Relaxed structures from a DFT study of In on Ge's site next to a vacancy of Ge in Ge (Fd-3m); at the measured lattice

They can include metastable forms, forms that only their symmetry keeps from distorting, and reference structures, such as a clean host or a free molecule. Many lattices were held, and may come from another functional. Learned potentials proposed many of the starting structures, and made any amorphous part.

A supercell with the defect (214 Ge and 1 In atoms, charge -1), relaxed in r2SCAN:
215
Lattice="-16.9712 0.0001 0 -0.0001 16.9732 0 0 0 -16.9735" pbc="T T T"
Ge -16.266 0.711 -16.267
Ge -10.599 0.701 -16.266
Ge -4.946 0.704 -16.263
Ge -7.788 3.53 -16.261
Ge -13.465 3.565 -16.258
Ge -2.133 3.551 -16.255
Ge -10.612 6.367 -16.26
Ge -4.978 6.368 -16.265
Ge -13.454 9.203 -16.258
Ge -7.751 9.176 -16.255
Ge -4.783 11.888 -16.281
Ge -16.274 12.037 -16.315
Ge -10.601 12.013 -16.264
Ge -7.73 14.805 -16.27
Ge -2.112 14.838 -16.278
Ge -13.425 14.86 -16.271
Ge -16.365 6.465 -16.225
In -2.828 9.9 -15.563
Ge -12.029 2.128 -14.852
Ge -6.362 2.119 -14.851
Ge -0.711 2.125 -14.855
Ge -12.027 7.79 -14.855
Ge -14.877 10.626 -14.863
Ge -9.175 10.6 -14.86
Ge -6.264 13.337 -14.893
Ge -12.016 13.435 -14.858
Ge -0.68 13.434 -14.853
Ge -9.163 16.238 -14.86
Ge -14.84 16.273 -14.857
Ge -3.524 16.251 -14.863
Ge -9.203 4.942 -14.848
Ge -14.898 4.998 -14.848
Ge -3.545 4.965 -14.841
Ge -6.353 7.766 -14.803
Ge -0.874 7.915 -14.838
Ge -4.77 9.232 -13.615
Ge -2.109 11.89 -13.602
Ge -7.73 11.993 -13.452
Ge -4.931 14.814 -13.458
Ge -13.427 0.705 -13.437
Ge -7.77 0.691 -13.441
Ge -2.125 0.704 -13.442
Ge -16.269 3.538 -13.434
Ge -10.612 3.527 -13.436
Ge -4.954 3.537 -13.433
Ge -13.44 6.371 -13.437
Ge -7.792 6.352 -13.437
Ge -2.121 6.368 -13.408
Ge -16.276 9.193 -13.434
Ge -10.598 9.191 -13.441
Ge -13.439 12.018 -13.448
Ge -10.59 14.837 -13.442
Ge -16.253 14.865 -13.439
Ge -6.269 10.542 -12.119
Ge -3.496 13.339 -12.122
Ge -14.844 2.118 -12.024
Ge -9.187 2.109 -12.029
Ge -3.536 2.118 -12.025
Ge -12.021 4.948 -12.023
Ge -6.37 4.948 -12.017
Ge -0.708 4.937 -12.011
Ge -14.849 7.776 -12.021
Ge -9.188 7.774 -12.022
Ge -3.584 7.765 -12.032
Ge -12.015 10.608 -12.034
Ge -0.706 10.61 -12.037
Ge -14.847 13.435 -12.032
Ge -9.16 13.414 -12.044
Ge -6.347 16.241 -12.04
Ge -12.007 16.256 -12.031
Ge -0.704 16.264 -12.029
Ge -7.734 9.194 -10.652
Ge -4.936 11.993 -10.657
Ge -2.118 14.806 -10.656
Ge -16.264 0.711 -10.603
Ge -10.603 0.701 -10.611
Ge -4.946 0.691 -10.618
Ge -13.44 3.541 -10.603
Ge -7.779 3.525 -10.608
Ge -2.126 3.529 -10.598
Ge -16.272 6.368 -10.605
Ge -10.611 6.369 -10.605
Ge -4.951 6.352 -10.594
Ge -13.434 9.201 -10.609
Ge -2.132 9.176 -10.635
Ge -16.263 12.027 -10.609
Ge -10.588 12.016 -10.619
Ge -13.425 14.847 -10.613
Ge -7.768 14.839 -10.619
Ge -12.019 2.119 -9.196
Ge -6.359 2.109 -9.2
Ge -0.707 2.123 -9.186
Ge -9.192 4.946 -9.195
Ge -3.539 4.942 -9.183
Ge -14.854 4.955 -9.184
Ge -12.024 7.776 -9.186
Ge -6.365 7.774 -9.198
Ge -0.717 7.785 -9.198
Ge -14.851 10.602 -9.194
Ge -9.166 10.593 -9.221
Ge -3.528 10.6 -9.212
Ge -12.007 13.427 -9.205
Ge -6.344 13.415 -9.226
Ge -0.708 13.432 -9.199
Ge -3.528 16.238 -9.223
Ge -14.844 16.261 -9.199
Ge -9.183 16.256 -9.204
Ge -13.437 0.71 -7.777
Ge -7.776 0.701 -7.783
Ge -2.121 0.701 -7.788
Ge -16.272 3.546 -7.766
Ge -10.611 3.54 -7.776
Ge -4.951 3.527 -7.775
Ge -13.446 6.375 -7.765
Ge -7.782 6.368 -7.775
Ge -2.127 6.367 -7.775
Ge -16.274 9.194 -7.774
Ge -10.6 9.205 -7.787
Ge -4.946 9.191 -7.789
Ge -13.428 12.026 -7.783
Ge -7.768 12.016 -7.798
Ge -2.125 12.013 -7.785
Ge -10.601 14.849 -7.786
Ge -4.945 14.837 -7.796
Ge -16.263 14.855 -7.78
Ge -14.852 2.128 -6.362
Ge -9.191 2.119 -6.368
Ge -3.536 2.128 -6.358
Ge -6.365 4.948 -6.365
Ge -12.027 4.953 -6.359
Ge -9.201 7.776 -6.362
Ge -3.532 7.79 -6.36
Ge -12.028 10.597 -6.359
Ge -6.354 10.608 -6.371
Ge -0.711 10.611 -6.356
Ge -14.846 13.434 -6.37
Ge -9.182 13.427 -6.38
Ge -3.53 13.436 -6.37
Ge -12.017 16.262 -6.369
Ge -6.357 16.256 -6.38
Ge -0.706 16.276 -6.371
Ge -0.712 4.965 -6.349
Ge -14.86 7.786 -6.347
Ge -4.95 0.706 -4.959
Ge -7.778 9.2 -4.952
Ge -10.604 12.026 -4.959
Ge -7.774 14.847 -4.961
Ge -2.118 14.861 -4.962
Ge -16.269 0.72 -4.945
Ge -10.609 0.71 -4.949
Ge -13.445 3.547 -4.941
Ge -7.784 3.542 -4.946
Ge -2.129 3.564 -4.922
Ge -16.285 6.387 -4.919
Ge -10.622 6.375 -4.94
Ge -4.949 6.37 -4.947
Ge -13.462 9.209 -4.925
Ge -2.129 9.203 -4.933
Ge -16.263 12.028 -4.947
Ge -4.94 12.018 -4.948
Ge -13.436 14.856 -4.95
Ge -0.706 13.451 -3.551
Ge -12.025 2.128 -3.534
Ge -6.364 2.119 -3.542
Ge -0.71 2.138 -3.527
Ge -14.86 4.963 -3.526
Ge -9.203 4.955 -3.532
Ge -3.539 4.997 -3.489
Ge -12.04 7.786 -3.525
Ge -6.366 7.775 -3.537
Ge -0.721 7.809 -3.489
Ge -14.893 10.608 -3.493
Ge -9.194 10.602 -3.536
Ge -3.525 10.626 -3.51
Ge -12.017 13.434 -3.54
Ge -6.357 13.435 -3.54
Ge -14.849 16.277 -3.537
Ge -9.188 16.261 -3.542
Ge -3.531 16.273 -3.547
Ge -13.441 0.721 -2.116
Ge -7.784 0.711 -2.121
Ge -2.121 0.711 -2.12
Ge -10.621 3.547 -2.114
Ge -4.953 3.538 -2.116
Ge -16.281 3.562 -2.104
Ge -13.468 6.388 -2.101
Ge -7.781 6.368 -2.114
Ge -10.613 9.194 -2.111
Ge -4.952 9.192 -2.11
Ge -13.44 12.028 -2.123
Ge -7.779 12.027 -2.123
Ge -2.073 12.038 -2.113
Ge -16.258 14.855 -2.128
Ge -10.607 14.854 -2.122
Ge -4.949 14.866 -2.133
Ge -2.161 6.463 -2.024
Ge -16.359 9.26 -2.027
Ge -14.858 2.138 -0.704
Ge -9.201 2.124 -0.708
Ge -3.532 2.125 -0.703
Ge -6.375 4.937 -0.706
Ge -12.038 4.966 -0.703
Ge -0.726 4.989 -0.687
Ge -14.899 7.809 -0.693
Ge -9.189 7.785 -0.697
Ge -12.03 10.611 -0.704
Ge -6.352 10.61 -0.711
Ge -9.188 13.432 -0.708
Ge -3.535 13.435 -0.738
Ge -14.836 13.451 -0.709
Ge -12.016 16.276 -0.709
Ge -6.359 16.265 -0.711
Ge -0.703 16.266 -0.712
Ge -3.55 7.911 -0.545
Ge -0.886 10.572 -0.532
